We ran r2SCAN+rVV10 on HfCl4 on defective single-layer MoS2 (unsupported), with 1 in 16 S sites of the top S layer vacant (molecularly adsorbed at 0.72 per nm²) and found that its shortest nonbonded distance from adsorbate Hf to surface S is 3.67 Å and its largest change in Hf-Cl bond length on adsorption is 0.011 Å.